Simulation summary

Compound, Space group, Functional, Remark, Formation energy per atom [eV per atom]
orthorhombic TaMo5, Cmmm, r²SCAN+SOC, -, -0.09
HfNb5Pd2, Immm, DFT-r2SCAN, -, -0.12
TlHgRhI6, P312, r²SCAN+D3(BJ)-ATM+SOC, -, -0.59
cubic HgPb3Se4, P-43m, DFT-HSE06, -, -0.34
monoclinic CdMgSSe, Cm, TM, doubtful: it includes the strain energy of another functional's geometry, -0.96
V2PdGa, P4/mmm, DFT-HSE06, doubtful: it includes the strain energy of another functional's geometry, -0.35
orthorhombic Al4N3As, Pmm2, MS0, -, -1.05
Al7NAs6, R3, DFT-r2SCAN, -, -0.67